Computed values

The etch step (*Si)2(*SiF)Si• + CHF3(g) → (*Si)2(*SiF)SiF + CHF2(g) (the dangling bond taking F from CHF3) on Si(100) 2×1 with both atoms of every dimer bearing one F (surface unit cell of 1.18 nm²) was studied in HSE06-D3(BJ)//r2SCAN+rVV10 (remark: this method missed its lab check on barriers; its electronic state is in doubt; semilocal DFT tends to lower or remove radicals' barriers), where its activation energy Ea, referenced to the adsorbed state equals 1.16 eV, its TS energy relative to separated reactants equals 0.93 eV, its transition-state energy relative to the adsorbed products equals 1.29 eV and its highest overall barrier between any state and a later state, with the desorption step counted equals 1.16 eV.
The reaction MeSH → SMe* + H* (by S-H scission, opening one of the surface's Si-O bonds; MeSH = methanethiol) on methylated amorphous SiO2 (a model of SiOCH), with 2.8 Si-CH3 and 1.4 OH per nm² (1.45 nm² cell) was studied in optB88-vdW//r2SCAN+rVV10 (remark: r2SCAN+rVV10 missed its lab check on barriers; one patch of a glass that a learned potential made; the slab may have a lower form), where its activation energy Ea referenced to the adsorbed state equals 1.52 eV and its TS energy relative to separated reactants equals 0.85 eV.
Within r2SCAN+rVV10, the reaction N-H* + Ti(NMe2)4 → N-Ti(NMe2)3* + HNMe2 (Ti(NMe2)4 = tetrakis(dimethylamido)titanium) on amorphous Si3N4 film surface with NH2 and NH site densities of 4.3 and 4.3 nm⁻², respectively (1.16 nm² surface unit cell) (remark: this method missed its lab check on barriers; its edge-sharing tetrahedra may be unusually reactive; one patch of a glass that a learned potential made; the slab has a lower form) is found to have an activation energy Ea referenced to the adsorbed state of 0.51 eV and a TS energy relative to separated reactants of -0.40 eV.
Within optB88-vdW//r2SCAN+rVV10, the reaction Ge-H* + SiMe3(NMe2) → Ge-SiMe3* + HNMe2 (SiMe3(NMe2) = (dimethylamino)trimethylsilane) on Si0.5Ge0.5(100)-(2×1), with one H on each dimer atom (1.22 nm² cell) (remark: r2SCAN+rVV10 missed its lab check on barriers; one random arrangement of the alloy) is found to have an activation energy Ea referenced to the adsorbed state of 0.85 eV and a TS energy relative to separated reactants of 0.23 eV.